Calculated properties

Calculations on a V_Te^{0} center in ordered MgS0.5Te0.5 (space group R3m, no. 160) (64-atom cell, chemical potentials of the pure elements) with MACE-MPA-0 (machine-learned potential) yield a defect formation enthalpy ΔH_f of 3.04 eV.
With r2SCAN+D4+SOC, we obtain for a V_Se^{0} center (next to 3 Cd and 1 Hg) in Cd5HgS3Se3 (space group P3m1, no. 156) (48-atom cell, chemical potentials of the pure elements) (remark: doubtful: it includes the strain energy of another functional's geometry) a defect formation enthalpy ΔH_f of 2.21 eV.
With DFT (r2SCAN), we obtain for a Cd_i^{0} center in ordered Cd0.625Hg0.25Zn0.125S (space group P1, no. 1) (32-atom cell, chemical potentials of the pure elements) a defect formation enthalpy ΔH_f of 0.77 eV.
With DFT (LDA), we obtain for a Fe_Cu^{0} center in Sc8FeCu2 (space group C2/m, no. 12) (33-atom cell, chemical potentials of the pure elements) (remark: doubtful: it includes the strain energy of another functional's geometry) a defect formation enthalpy ΔH_f of 0.62 eV.